Calculated properties

Crystal & Symmetry & Functional & CIE L* & a* coordinate in CIELAB color space & CIE b* & C*$_{ab}$ \\
\hline
orthorhombic Ge1 Sc2 & Pnma, #62 & r²SCAN & 75 & -2 & 3 & 3 \\
LuCu6O8I & Fm-3m & r²SCAN & 58 & 4 & -5 & 6 \\